{"formula": "Al1 Rh5", "sg": "Cmmm", "case": "In_Al center, 1 in 6", "xc": "r2SCAN+rVV10+SOC", "remark": "doubtful: it includes the strain energy of another functional's geometry", "substitution energy [eV]": 1.3}
{"formula": "alpha-SnO", "sg": "P4/nmm", "case": "Ge substituting for Sn, 1 in 16", "xc": "r2SCAN+rVV10", "substitution energy [eV]": 0.7}
{"formula": "HfSTe", "sg": "P-3m1", "case": "I substituting for Te, 1 in 8", "xc": "r²SCAN", "remark": "doubtful: it includes the strain energy of another functional's geometry", "substitution energy [eV]": -0.1}
{"formula": "CdZn3SeTe3", "sg": "R3m", "case": "I substituting for Te (site 3 of 3), 1 in 12", "xc": "LDA", "remark": "doubtful: it includes the strain energy of another functional's geometry", "substitution energy [eV]": 0.8}
{"formula": "mercury telluride (HgTe)", "sg": "F-43m", "case": "Mn_Hg center, 1 in 16", "xc": "LDA", "remark": "doubtful: it includes the strain energy of another functional's geometry", "substitution energy [eV]": 0.5}
{"formula": "Ta2MoAlN2", "sg": "P4/nmm", "case": "Ga substituting for Al, 1 in 8", "xc": "MACE-MPA-0 (machine-learned potential)", "substitution energy [eV]": 0.8}
{"formula": "Al2 Cu1 Ga3 O8", "sg": "Imm2", "case": "N_O center (next to 2 Al and 2 Ga), 1 in 16", "xc": "r²SCAN", "substitution energy [eV]": 2.7}
{"formula": "Hf1 N3 Ti1 Zr1", "sg": "P-6m2", "case": "O_N center (next to 3 Hf, 2 N and 3 Ti), 1 in 24", "xc": "MACE-MPA-0 (machine-learned potential)", "substitution energy [eV]": -1.8}
{"formula": "Mo5 Sb4", "sg": "I4/m", "case": "Si_Sb center, 1 in 12", "xc": "r2SCAN+rVV10+SOC", "remark": "doubtful: it includes the strain energy of another functional's geometry", "substitution energy [eV]": -0.5}
{"formula": "Ti6RuAlC4", "sg": "P-6m2", "case": "Sn substituting for Al, 1 in 4", "xc": "optB88-vdW", "remark": "doubtful: it includes the strain energy of another functional's geometry", "substitution energy [eV]": 0.0}
{"formula": "Si2 Ta2 Zr1", "sg": "P4/mbm", "case": "Hf_Zr center, 1 in 6", "xc": "SCAN+rVV10", "remark": "doubtful: it includes the strain energy of another functional's geometry", "substitution energy [eV]": 0.0}
{"formula": "rocksalt lead selenide", "sg": "Fm-3m", "case": "P_Pb center, 1 in 16", "xc": "optB88-vdW", "remark": "doubtful: it includes the strain energy of another functional's geometry", "substitution energy [eV]": 2.5}
{"formula": "Ga2 In4 La1 Pd1", "sg": "P4/mmm", "case": "Cd_In center, 1 in 16", "xc": "PBEsol", "substitution energy [eV]": 0.0}
{"formula": "Cd2GeAs4", "sg": "Pnma", "case": "Hf substituting for Cd, 1 in 8", "xc": "PET-OMAD-S (machine-learned potential)", "substitution energy [eV]": -0.1}
{"formula": "PuH2", "sg": "Fm-3m", "case": "Zr substituting for Pu, 1 in 8", "xc": "r²SCAN", "remark": "not the ground state", "substitution energy [eV]": -0.1}
{"formula": "tin ditelluride (SnTe2)", "sg": "C2/m", "case": "Bi_Te center, 1 in 16", "xc": "SevenNet-0 (machine-learned potential)", "remark": "doubtful: it includes the strain energy of another functional's geometry", "substitution energy [eV]": 0.0}
{"formula": "α-boron", "case": "Se_B center (7-fold site), 1 in 48", "xc": "r²SCAN", "substitution energy [eV]": 5.2}
{"formula": "Cu3Au-type Pt3In", "case": "Au_In center, 1 in 8", "xc": "PBEsol", "substitution energy [eV]": 2.0}
{"formula": "La13Zn2", "sg": "P-1", "case": "Ga substituting for Zn, 1 in 4", "xc": "SevenNet-0 (machine-learned potential)", "substitution energy [eV]": -0.6}
{"formula": "Hg3 Se1 Te2", "sg": "P3m1", "case": "Sb_Te center (site 3 of 4), 1 in 16", "xc": "HSE06", "remark": "doubtful: it includes the strain energy of another functional's geometry", "substitution energy [eV]": 1.1}
{"formula": "Sc3Zn4Si2", "sg": "P31m", "case": "Ge substituting for Si, 1 in 6", "xc": "PBEsol", "substitution energy [eV]": 0.0}
{"formula": "Heusler MnCo2Si", "case": "Pd_Co center, 1 in 16", "xc": "PBEsol", "substitution energy [eV]": 0.8}
{"formula": "F4 Pd1 Zn1", "sg": "I-4", "case": "Cl_F center, 1 in 16", "xc": "PBEsol", "substitution energy [eV]": 1.2}
{"formula": "Cs3RbK2Sb2", "sg": "P3m1", "case": "Ca substituting for K (site 1 of 2), 1 in 8", "xc": "r²SCAN", "substitution energy [eV]": 0.0}
{"formula": "Pb3 Te1 Zr5", "sg": "P63/mcm", "case": "Ta_Zr center (8-fold site), 1 in 20", "xc": "SOGGA11", "remark": "doubtful: it includes the strain energy of another functional's geometry", "substitution energy [eV]": 1.5}
{"formula": "In1 La1 Zn3", "sg": "C2/m", "case": "Mg_Zn center (4-fold site), 1 in 18", "xc": "HSE06", "substitution energy [eV]": 0.2}
{"formula": "Ni2 Sb1 Sn1", "sg": "Pmmn", "case": "Al_Sb center, 1 in 8", "xc": "r²SCAN", "substitution energy [eV]": -0.1}
{"formula": "zinc silicate-V", "case": "Ga_Zn center (site 2 of 3), 1 in 8", "xc": "PBEsol", "substitution energy [eV]": 1.2}
{"formula": "Cd1 Mg1 O4 Zn2", "sg": "I-4", "case": "As_O center, 1 in 16", "xc": "SevenNet-l3i5 (machine-learned potential)", "substitution energy [eV]": 4.6}
{"formula": "Ca1 In1 Zn1", "sg": "Pnma", "case": "Si_In center, 1 in 8", "xc": "PBEsol", "substitution energy [eV]": 0.1}
{"formula": "Hg2 Mg1 Se5 Zn2", "sg": "I-4m2", "case": "In_Zn center, 1 in 10", "xc": "MACE-MPA-0 (machine-learned potential)", "substitution energy [eV]": 0.5}
{"formula": "Bi1 La6 Sb3 Te2", "sg": "P-1", "case": "Y_La center (next to 1 Bi, 3 Sb and 2 Te), 1 in 18", "xc": "GAM", "remark": "doubtful: it includes the strain energy of another functional's geometry", "substitution energy [eV]": 0.7}